Calculated properties

When the nitrogen-on-oxygen substitutional defect in amorphous indium-gallium-zinc oxide (In:Ga:Zn molar ratio of 1:4:1) (charge +1, as N bonded to an O, with O bonded to Zn at 1.99 Å, Ga at 2.00 Å, and N bonded to Ga at 1.92 Å, Zn at 2.08 Å, In at 2.28 Å) is calculated with r2SCAN (remark: a learned potential made the glass), the d(O–N) is 1.556 angstrom, the ω_max of the defect (harmonic, host fixed) is 729 cm⁻¹, the Bader charge on that O atom is -0.92 e and the Bader charge on that N atom is -0.91 e.
We ran HSE06 on substitutional defect Ti_Zr in an unsupported 1T-ZrSe₂ sheet one monolayer thick and found that its lowest-energy charge state for a mid-gap Fermi level is 0.00 e, its maximum stable defect charge q_max is 0.00 e and its lower limit of the stable charge-state range is -1 e.
When gaseous MoCpMe(CO)3 is calculated with PBE0-D3(BJ), the shortest center-to-ligand Mo-C distance is 1.971 angstrom, the longest Mo-C bond length, centre to ligand is 2.376 angstrom, the central Mo atomic charge from intrinsic atomic orbitals is 0.58 e and the QTAIM atomic charge q(Mo) at the central atom is 1.39 e.
We ran r2SCAN ΔSCF on r2SCAN+rVV10 geometries on a Hf atom (in C9H17HfN2O3; bonded to 2 N and C, and to 2 O of the surface) of the adsorbed product of the step O-Hf(C5H5)(NMe2)2* + O3 → O-Hf(NMe2)2(C5H5O3)* (earlier: HfCp(NMe2)3 binds at O-H and loses NMe2 as HNMe2) on α-cristobalite SiO₂(101) surface with 4.9 single silanol groups per nm² (surface coverage 0.61 nm⁻²) (remark: its lab check passed, but had no case like this; its calibration, in a metal, may not carry over; the product may have lower forms; less sure for a transition metal in a compound) and found that its Hf 4f7/2 BE (vs. E_vac of the adsorbate-free surface, one-point calibration to experiment) is 21.47 eV.
When the vacancy–Mg complex (V_C–Mg_Si) in 4H-SiC (4H crystal, complex on hexagonal (h) carbon and cubic (k) silicon sites, Q = -1, electron spin 1/2, roughly Cs geometry) is calculated with HSE06, the total spin population on the C atoms is 0.25 electrons, the total spin population on the Mg atoms is 0.03 electrons and the total spin population on the Si atoms is 0.71 electrons.
We ran r2SCAN ΔSCF on r2SCAN+rVV10 geometries on a C atom (in C10H8Ru; bonded to H, 2 C and Ru; C-C 1.42 to 1.43 Å, C-Ru 2.18 Å; one of 4 alike) of reacted RuCp2 (split into C10H8Ru (on Ir) and 2 × H (on Ir)) on clean Ir(111) (surface coverage 0.98 nm⁻²) (remark: its lab check passed, but had no case like this; other products may be lower; a charge-transfer final state, so the main line may lie higher) and found that its C 1s core-level binding energy relative to E_F (calibrated against one experimental peak) is 285.10 eV.
We ran r2SCAN+rVV10 on the etch step (*Si)2(*SiH)SiF + HF(g) + H2O(g) → (*Si)2SiF2 + *SiH2 + H2O(g) (HF breaking the Si-Si dimer bond, with H2O as the proton's relay; biaxially strained by +2%) on Si(100)(2×1) with two H atoms per dimer (one on each Si) (cell area 1.23 nm²) (remark: the saddle covers only part of the step) and found that its transition-state shift in the cell's outward dipole moment, referenced to the surface before the step is 0.46 e Å, its Hirshfeld partial charge on the reacting fluorine in the transition state is -0.16 e and its Hirshfeld partial charge on the reacting oxygen in the transition state is -0.07 e.
We ran HSE06 on r2SCAN geometries on an O atom (bonded to 3 In and 1 Ga; 2.87 Å from the defect) at interstitial H (charge +1; as a hydroxyl; nearest metals Ga at 2.4 Å, In at 2.6 Å, In at 2.6 Å, In at 2.9 Å and Ga at 3.2 Å) in amorphous mixed oxide of indium, gallium and zinc in the atomic proportions 4:1:1 (remark: such values missed their lab check; a learned potential made the glass) and found that its ¹⁷O quadrupolar coupling constant C_Q is -3.79 MHz.
When P at the Se position in α-As₂Se₃ (4e Wyckoff site, 2 As neighbours, mean distance 2.41 Å) is calculated with HSE06 (remark: a further charge may be stable; not checked against measurements), the most positive thermodynamically stable charge state is 1 e and the lower limit of the stable charge states is -1 e.
When the reaction Al* + 3 HCl(g) + 2 PMe3(g) → Al vacancy holding 3 H + AlCl3(PMe3)2(g) at a top Al atom (originally bonded to 3 O) on clean α-Al₂O₃(0001) (1.37 nm² supercell) is calculated with ωB97M-V//r2SCAN+rVV10 (remark: not checked against measurements), the overall reaction energy per removed atom is -3.59 eV.
When a Cl atom (bonded to Hf; accepting an H bond from N; one of 3 alike) of intact adsorbed HfCl4 on NH₂/NH-terminated β-Si₃N₄(0001) with 6.0 NH₂ nm⁻² and 6.0 NH nm⁻² (surface coverage 0.67 nm⁻²) is calculated with r2SCAN ΔSCF on r2SCAN+rVV10 geometries (remark: not checked against measurements), the Cl 2p3/2 XPS chemical shift referenced to the Cl atom bonded to Hf in the free HfCl₄ molecule is -2.62 eV, the Cl 2p3/2 binding-energy shift excluding final-state relaxation, relative to Cl bound to Hf in gaseous HfCl₄ is -1.59 eV and the final-state effect on the Cl 2p3/2 core-electron binding energy shift from Cl bonded to Hf in gaseous HfCl₄ is -1.03 eV.
We ran rev-vdW-DF2 on I adatom on a freestanding h-BN monolayer (remark: not checked against measurements) and found that its neutral-state formation energy with the I chemical potential set to elemental solid I is 1.10 eV.